Computed values

According to DFT-r2SCAN, HfTaAlC [P-6m2] has a colour CIELAB (L*) of 73, a colour CIELAB (a*) of 2, a colour CIELAB (b*) of -2 and a colour CIELAB (C*) of 3.
At the DFT-r2SCAN level, Ca₂Ir₂Cu [Immm] shows a colour CIELAB (L*) of 72, a colour CIELAB (a*) of 1, a colour CIELAB (b*) of -2 and a colour CIELAB (C*) of 2.
According to DFT-r2SCAN, TaMo5 [P4/mmm] has a colour CIELAB (L*) of 81, a colour CIELAB (a*) of -1, a colour CIELAB (b*) of -1 and a colour CIELAB (C*) of 1.
According to DFT-r2SCAN, AgNbS3 [Cmcm] has a colour CIELAB (L*) of 69, a colour CIELAB (a*) of 0.00, a colour CIELAB (b*) of -3 and a colour CIELAB (C*) of 3.
At the DFT-r2SCAN level, Ca3Zn9Ga2 [Immm] shows a colour CIELAB (L*) of 86, a colour CIELAB (a*) of -1, a colour CIELAB (b*) of 0.00 and a colour CIELAB (C*) of 1.
At the DFT-r2SCAN level, SrAu₅Al₂ [Immm] shows a colour CIELAB (L*) of 89, a colour CIELAB (a*) of -3, a colour CIELAB (b*) of 3 and a colour CIELAB (C*) of 4.
At the DFT-r2SCAN level, TaAl₅ [P6₃22] shows a colour CIELAB (L*) of 80, a colour CIELAB (a*) of -1, a colour CIELAB (b*) of -2 and a colour CIELAB (C*) of 2.
At the DFT-r2SCAN level, Hf₂MoNi [P4/mmm] shows a colour CIELAB (L*) of 78, a colour CIELAB (a*) of -1, a colour CIELAB (b*) of 7 and a colour CIELAB (C*) of 7.
According to DFT-r2SCAN, Sc₅Pd₆Ga [Immm] has a colour CIELAB (L*) of 69, a colour CIELAB (a*) of 7, a colour CIELAB (b*) of 14 and a colour CIELAB (C*) of 16.
At the DFT-r2SCAN level, SnTaSe2 [C2] shows a colour CIELAB (L*) of 72, a colour CIELAB (a*) of -3, a colour CIELAB (b*) of 7 and a colour CIELAB (C*) of 7.
At the DFT-r2SCAN level, Sc₅RhPt₂ [Pbam] shows a colour CIELAB (L*) of 73, a colour CIELAB (a*) of 5, a colour CIELAB (b*) of 6 and a colour CIELAB (C*) of 8.
According to DFT-r2SCAN, LaMg₄Pt [Pmma] has a colour CIELAB (L*) of 83, a colour CIELAB (a*) of 3, a colour CIELAB (b*) of 3 and a colour CIELAB (C*) of 4.
At the DFT-r2SCAN level, La₇Ni₃ [P6₃mc] shows a colour CIELAB (L*) of 84, a colour CIELAB (a*) of -2, a colour CIELAB (b*) of 5 and a colour CIELAB (C*) of 6.
According to DFT-r2SCAN, Y₃RhPt₂In₃ [P-62m] has a colour CIELAB (L*) of 73, a colour CIELAB (a*) of 2, a colour CIELAB (b*) of -6 and a colour CIELAB (C*) of 6.
According to DFT-r2SCAN, Ba₂Zn₃AlGe₄ [P-4m2] has a colour CIELAB (L*) of 76, a colour CIELAB (a*) of 1, a colour CIELAB (b*) of -4 and a colour CIELAB (C*) of 4.
At the DFT-r2SCAN level, LaAuSi [Immm] shows a colour CIELAB (L*) of 73, a colour CIELAB (a*) of -5, a colour CIELAB (b*) of 4 and a colour CIELAB (C*) of 7.
According to DFT-r2SCAN, LaZn2Al2 [I4/mmm] has a colour CIELAB (L*) of 81, a colour CIELAB (a*) of 2, a colour CIELAB (b*) of -1 and a colour CIELAB (C*) of 2.
According to DFT-r2SCAN, GdRh3B [Pm-3m] has a colour CIELAB (L*) of 79, a colour CIELAB (a*) of 3, a colour CIELAB (b*) of -4 and a colour CIELAB (C*) of 5.
At the DFT-r2SCAN level, BaCa₂Au₂ [I4/mmm] shows a colour CIELAB (L*) of 89, a colour CIELAB (a*) of -6, a colour CIELAB (b*) of 8 and a colour CIELAB (C*) of 9.
At the DFT-r2SCAN level, BaMgRuGa2 [P4/mmm] shows a colour CIELAB (L*) of 69, a colour CIELAB (a*) of 0.00, a colour CIELAB (b*) of -4 and a colour CIELAB (C*) of 4.
According to DFT-r2SCAN, CeCr₂B₆ [Immm] has a colour CIELAB (L*) of 77, a colour CIELAB (a*) of -2, a colour CIELAB (b*) of 6 and a colour CIELAB (C*) of 7.
According to r2SCAN+rVV10, CaLa₂MgN [P4/mmm] has a colour CIELAB (L*) of 74, a colour CIELAB (a*) of -2, a colour CIELAB (b*) of -3 and a colour CIELAB (C*) of 3.
According to DFT-r2SCAN, HfNiCu [I4mm] has a colour CIELAB (L*) of 74, a colour CIELAB (a*) of -4, a colour CIELAB (b*) of 1 and a colour CIELAB (C*) of 4.
At the DFT-r2SCAN level, Zr₄Ga₅Al [P4/m] shows a colour CIELAB (L*) of 77, a colour CIELAB (a*) of -1, a colour CIELAB (b*) of 1 and a colour CIELAB (C*) of 2.
At the DFT-r2SCAN level, CaFeRuSi₂ [I-4m2] shows a colour CIELAB (L*) of 75, a colour CIELAB (a*) of 0.00, a colour CIELAB (b*) of 2 and a colour CIELAB (C*) of 2.
At the DFT-r2SCAN level, Y₃CuAl₅ [P-62m] shows a colour CIELAB (L*) of 79, a colour CIELAB (a*) of 1, a colour CIELAB (b*) of 3 and a colour CIELAB (C*) of 3.
According to DFT-r2SCAN, ScCuAuIn [F-43m] has a colour CIELAB (L*) of 77, a colour CIELAB (a*) of 3, a colour CIELAB (b*) of 8 and a colour CIELAB (C*) of 9.
At the DFT-r2SCAN level, Y₄GeS₃ [R-3m] shows a colour CIELAB (L*) of 64, a colour CIELAB (a*) of 3, a colour CIELAB (b*) of 9 and a colour CIELAB (C*) of 9.
According to DFT-r2SCAN, Pd₃Bi₂Sb [Cmcm] has a colour CIELAB (L*) of 86, a colour CIELAB (a*) of 2, a colour CIELAB (b*) of 9 and a colour CIELAB (C*) of 9.
At the DFT-r2SCAN level, WPd₂Pt₃ [Cmmm] shows a colour CIELAB (L*) of 85, a colour CIELAB (a*) of -2, a colour CIELAB (b*) of 0.00 and a colour CIELAB (C*) of 2.
At the DFT-r2SCAN level, Hf6CN5 [C2/m] shows a colour CIELAB (L*) of 96, a colour CIELAB (a*) of -5, a colour CIELAB (b*) of 16 and a colour CIELAB (C*) of 16.
At the DFT-r2SCAN level, Sc₃Hf₄N₈ [C2/m] shows a colour CIELAB (L*) of 54, a colour CIELAB (a*) of -3, a colour CIELAB (b*) of -9 and a colour CIELAB (C*) of 10.